Q: What does GAM give for a (001) slab of monoclinic Be1 Br3 Tl1 (space group C2/m, No. 12) (5.4 Å slab)?
A: The E_vac − E_CBM is 2.73 eV.

Q: What does GGA-PBEsol give for the (110) surface of Zr5NO2 (space group C2/c) (9.8 Å film)?
A: The γ_surf is 1.82 J/m2.

Task: estimate the HSE result for the neutral point defect V_Sc (next to 1 Co, 4 Pd, 6 Sc and 3 Zn) in rhombohedral Co1 Pd2 Sc4 Zn1 (space group R-3m, No. 166) (relative to the pure elements, supercell of 32 atoms) (remark: doubtful: it includes the strain energy of another functional's geometry).
Answer: formation energy 1.98 eV

Q: What does HSE give for a (11-20) slab of rhombohedral N4 Ti2 V1 Zr1 (space group R-3m, No. 166) (6.0 Å slab)?
A: The computed bandgap is 0.00 eV.

Q: What does PET-MAD-S 1.6 (machine-learned potential) give for a (110) slab of orthorhombic C1 V3 (space group Cmcm, No. 63) (8.4 Å slab)?
A: The γ_surf is 3.41 J/m2.

Task: estimate the GGA-PBEsol result for the point defect Co_Fe in a sheet of F6 Fe1 Y1 (dopant: Co, 16.7%).
Answer: ionization energy 7.54 eV

Task: estimate the HSE result for hexagonal Cd3 S1 Se2 (space group P63mc, No. 186).
Answer: computed smallest direct gap 1.615 eV

Q: What does GGA-PBEsol give for the point defect Si_O (next to 2 Mo and 1 Zn) in hexagonal Mo3 O8 Zn2 (space group P63mc, No. 186) (substitution level 1/16)?
A: The computed energy of the lowest unoccupied state relative to the highest occupied state is 0.000 eV.

Q: What does HSEsol give for a (101) slab of rutile-type CaCl2 (13.9 Å slab) (remark: doubtful: it includes the strain energy of another functional's geometry)?
A: The γ_surf is 0.33 J/m2.

Q: What does SOGGA give for a (010) slab of monoclinic Cu6 Ni1 Pt1 (space group C2/m, No. 12) (9.1 Å slab)?
A: The vacuum work function is 4.91 eV.

Q: What does BLYP give for a (100) slab of monoclinic Ge1 Pd2 Si1 (space group P21, No. 4) (4.9 Å slab) (remark: doubtful: it includes the strain energy of another functional's geometry)?
A: The γ_surf is 0.13 J/m2.

Task: estimate the r2SCAN+rVV10 result for potassium replacing rubidium in CsRbAuP (space group P2_1/m) (1 in 8).
Answer: substitution energy 0.02 eV